Computed values

Within r2SCAN, an In atom (bonded to 6 O at 2.10 to 2.26 Å) in amorphous In-Zn oxide (In:Zn = 1:2) (defect-free, quenched sample 1) (remark: such values missed their lab check, which had only other elements; a learned potential made the glass) is found to have a nuclear quadrupole interaction constant C_Q(¹¹⁵In) of -151 MHz and an electric field gradient asymmetry parameter of 0.69.
An In atom (bonded to 6 O; 3.94 Å from the defect) at an O vacancy (charge +2; the missing O was bonded to 2 Ga and 1 Zn; nearest metals Ga at 2.1 Å, Ga at 2.7 Å, Zn at 2.7 Å, Ga at 3.4 Å and Zn at 3.9 Å) in InGaZnO4 (amorphous, quench rate = 270 K/ps) was studied in HSE06 on r2SCAN geometries (remark: such values missed their lab check, which had only other elements; a learned potential made the glass), where its nuclear quadrupole interaction constant C_Q(¹¹⁵In) equals 256 MHz.
Within LAK on r2SCAN geometries, an In atom (bonded to 6 O; 3.67 Å from the defect) at an O vacancy (charge +2; the missing O was bonded to 3 In and 1 Zn; nearest metals In at 2.4 Å, In at 2.5 Å, In at 2.6 Å, Zn at 2.8 Å and In at 3.5 Å) in amorphous mixed oxide of indium, gallium and zinc in the atomic proportions 3:1:2 (remark: such values missed their lab check, which had only other elements; a learned potential made the glass) is found to have a nuclear quadrupole interaction constant C_Q(¹¹⁵In) of -103 MHz.
An In atom (bonded to 5 O at 2.09 to 2.21 Å) in amorphous mixed oxide of indium, gallium and zinc in the atomic proportions 3:1:1 (defect-free, quenched sample 4) was studied in HSE06 on r2SCAN geometries (remark: such values missed their lab check, which had only other elements; a learned potential made the glass), where its nuclear quadrupole interaction constant C_Q(¹¹⁵In) equals 240 MHz.
Within r2SCAN, an In atom (bonded to 5 O; 3.76 Å from the defect) at an O vacancy (charge 0; the missing O was bonded to 1 In and 2 Ga; nearest metals Ga at 1.4 Å, Ga at 1.6 Å, In at 2.6 Å, In at 3.8 Å and In at 3.9 Å) in amorphous In-Ga-O with In:Ga = 1:1 (remark: such values missed their lab check, which had only other elements; a learned potential made the glass; the sign means little, as η is near 1) is found to have a nuclear quadrupole interaction constant C_Q(¹¹⁵In) of 168 MHz and an electric field gradient asymmetry parameter of 0.94.
An In atom (bonded to 6 O; 3.90 Å from the defect) at interstitial H (charge -1; as H on metal; nearest metals In at 1.9 Å, Ga at 2.0 Å, Ga at 2.1 Å, Ga at 2.8 Å and Zn at 3.4 Å) in amorphous mixed oxide of indium, gallium and zinc in the atomic proportions 4:2:3 was studied in LAK on r2SCAN geometries (remark: such values missed their lab check, which had only other elements; a learned potential made the glass; usually not the lowest form at this charge), where its nuclear quadrupole interaction constant C_Q(¹¹⁵In) equals 137 MHz.
An In atom (bonded to 5 O at 2.10 to 2.31 Å) in amorphous mixed oxide of indium, gallium and zinc in the atomic proportions 1:1:4 (defect-free, quenched sample 3) was studied in r2SCAN (remark: such values missed their lab check, which had only other elements; a learned potential made the glass), where its nuclear quadrupole interaction constant C_Q(¹¹⁵In) equals -124 MHz and its electric field gradient asymmetry parameter equals 0.74.
Within HSE06 on r2SCAN geometries, an In atom (bonded to 5 O; 3.64 Å from the defect) at an O vacancy holding two H (charge +2; as one H on metal and a hydroxyl; the missing O was bonded to 3 In and 1 Ga; nearest metals Ga at 1.8 Å, In at 2.3 Å, In at 2.3 Å, In at 2.3 Å and In at 3.5 Å) in amorphous In-Ga-Zn oxide (In:Ga:Zn = 5:1:3) (remark: such values missed their lab check, which had only other elements; a learned potential made the glass) is found to have a nuclear quadrupole interaction constant C_Q(¹¹⁵In) of 149 MHz.
Within LAK on r2SCAN geometries, an In atom (bonded to 5 O; to 6 O without the defect; 2.43 Å from the defect) at an O vacancy (charge 0; the missing O was bonded to 2 In and 1 Ga; nearest metals Ga at 1.6 Å, In at 1.9 Å, In at 2.4 Å, Ga at 3.0 Å and Ga at 3.4 Å) in amorphous In-Ga-O with In:Ga = 1:2 (remark: such values missed their lab check, which had only other elements; a learned potential made the glass) is found to have a nuclear quadrupole interaction constant C_Q(¹¹⁵In) of -127 MHz.
Within LAK on r2SCAN geometries, an In atom (bonded to 5 O; to 4 O without the defect; 2.76 Å from the defect) at interstitial H (charge -1; as a hydroxyl; nearest metals Ga at 2.4 Å, In at 2.8 Å, In at 2.9 Å, In at 3.1 Å and Ga at 3.1 Å) in amorphous mixed oxide of indium, gallium and zinc in the atomic proportions 3:2:1 (remark: such values missed their lab check, which had only other elements; a learned potential made the glass; metals trap two of the electrons, and in HSE06 such forms are almost never as stable as charge +1; includes a lasting rearrangement of the glass; the sign means little, as η is near 1) is found to have a nuclear quadrupole interaction constant C_Q(¹¹⁵In) of 207 MHz.
Within HSE06 on r2SCAN geometries, an In atom (bonded to 5 O; to 6 O without the defect; 3.97 Å from the defect) at interstitial H (charge -1; as H on metal; nearest metals In at 1.9 Å, In at 2.0 Å, In at 2.8 Å, In at 2.8 Å and In at 3.1 Å) in amorphous form of In2O3 (remark: such values missed their lab check, which had only other elements; a learned potential made the glass; usually not the lowest form at this charge; includes a lasting rearrangement of the glass) is found to have a nuclear quadrupole interaction constant C_Q(¹¹⁵In) of -239 MHz.
An In atom (bonded to 5 O; 3.16 Å from the defect) at interstitial H (charge -1; as a hydroxyl; nearest metals Ga at 2.4 Å, In at 2.6 Å, In at 2.7 Å, In at 3.2 Å and In at 3.2 Å) in amorphous mixed oxide of indium, gallium and zinc in the atomic proportions 2:2:1 was studied in LAK on r2SCAN geometries (remark: such values missed their lab check, which had only other elements; a learned potential made the glass; metals trap two of the electrons, and in HSE06 such forms are almost never as stable as charge +1; includes a lasting rearrangement of the glass; the sign means little, as η is near 1), where its nuclear quadrupole interaction constant C_Q(¹¹⁵In) equals 98 MHz.
An In atom (bonded to 5 O; 3.92 Å from the defect) at interstitial H (charge -1; as a hydroxyl; nearest metals Zn at 2.3 Å, Zn at 2.4 Å, In at 2.5 Å, Zn at 2.8 Å and Zn at 3.1 Å) in amorphous mixed oxide of indium, gallium and zinc in the atomic proportions 1:1:2 was studied in LAK on r2SCAN geometries (remark: such values missed their lab check, which had only other elements; a learned potential made the glass; metals trap two of the electrons, and in HSE06 such forms are almost never as stable as charge +1; the sign means little, as η is near 1), where its nuclear quadrupole interaction constant C_Q(¹¹⁵In) equals 210 MHz.
An In atom (bonded to 5 O; 3.27 Å from the defect) at interstitial H (charge -1; as H on metal; nearest metals In at 1.8 Å, In at 2.0 Å, Ga at 3.2 Å, In at 3.3 Å and Zn at 3.5 Å) in amorphous mixed oxide of indium, gallium and zinc in the atomic proportions 10:1:1 was studied in r2SCAN (remark: such values missed their lab check, which had only other elements; a learned potential made the glass; usually not the lowest form at this charge), where its nuclear quadrupole interaction constant C_Q(¹¹⁵In) equals 189 MHz and its electric field gradient asymmetry parameter equals 0.70.
Within LAK on r2SCAN geometries, an In atom (bonded to 5 O; 2.09 Å from the defect) at an O vacancy (charge +2; the missing O was bonded to 3 In and 1 Zn; nearest metals In at 2.1 Å, In at 2.4 Å, Zn at 2.5 Å, In at 2.8 Å and Zn at 3.1 Å) in amorphous mixed oxide of indium, gallium and zinc in the atomic proportions 2:1:1 (remark: such values missed their lab check, which had only other elements; a learned potential made the glass; includes a lasting rearrangement of the glass) is found to have a nuclear quadrupole interaction constant C_Q(¹¹⁵In) of -183 MHz.
An In atom (bonded to 5 O; 3.67 Å from the defect) at an O vacancy (charge +2; the missing O was bonded to 4 In; nearest metals In at 2.0 Å, In at 2.2 Å, In at 2.3 Å, In at 3.0 Å and Ga at 3.2 Å) in amorphous In-Ga-O with In:Ga = 3:1 was studied in LAK on r2SCAN geometries (remark: such values missed their lab check, which had only other elements; a learned potential made the glass), where its nuclear quadrupole interaction constant C_Q(¹¹⁵In) equals -179 MHz.
Within HSE06 on r2SCAN geometries, an In atom (neighbours O at 2.03, 2.17, 2.26 and 2.32 Å; H at 1.76 Å; nearest metal Zn at 3.38 Å; 1.76 Å from the defect) at an O vacancy holding one H (charge -1; as H on metal; the missing O was bonded to 2 In, 1 Ga and 1 Zn; nearest metals In at 2.0 Å, Zn at 2.0 Å, Ga at 2.5 Å, In at 2.6 Å and Zn at 3.1 Å) in amorphous mixed oxide of indium, gallium and zinc in the atomic proportions 1:3:6 (remark: such values missed their lab check, which had only other elements; a learned potential made the glass; the structure isn't a minimum in HSE06; metals trap two of the electrons, and in HSE06 such forms are almost never as stable as charge +1; includes a lasting rearrangement of the glass) is found to have a nuclear quadrupole interaction constant C_Q(¹¹⁵In) of -435 MHz and an electric field gradient asymmetry parameter of 0.37.